First-principles data

* adsorbed Co3 cluster on fully passivated Si(100)-(2×1) with one Si–NH2 and one Si–H bond per dimer and every NH2 on the same side of the dimer row, putative ground state, reactive adsorption included: DFT-PBEsol (remark: the same calculation in r2SCAN+rVV10 missed its lab check; may include a change of the surface itself; an atom lies within the surface; it reacts with the surface, and a lower structure may well be missing) E_form per atom (vs. bulk metal) 0.63 eV, cluster binding energy per atom with respect to atoms in vacuum (> 0 if bound) 5.19 eV